Calculated properties

a free-standing (10-10) film of 12 cation layers cut from α (corundum, R-3c) Al2O3 (indexed on a 4.8 × 4.8 × 13.0 Å cell, with 3 H2O taken up on each face per 62 Å² cell) was studied in PBEsol on r2SCAN+rVV10 geometries (remark: not checked against measurements), where its 0 K formation energy E_f relative to bulk corundum (R3̄c) and H₂O(g) equals 117.6 meV per cation.